Calculations on reacted HI (split into I (on Zr) and H (on O)) on hydroxylated m-ZrO2(-111) at a bridging OH coverage of 4.5 nm⁻² (coverage 0.75 × 10¹⁴ cm⁻²) with r2SCAN on r2SCAN+rVV10 geometries (remark: other products may be lower) yield a change in vacuum level on adsorption (after minus before) of 0.46 eV.
Calculations on reacted HBr (split into Br (on Si) and H (on N)) on clean (10-10) surface of β-Si3N4 (coverage 0.76 × 10¹⁴ cm⁻²) with r2SCAN on r2SCAN+rVV10 geometries (remark: other products may be lower) yield a change in vacuum level on adsorption (after minus before) of -0.16 eV.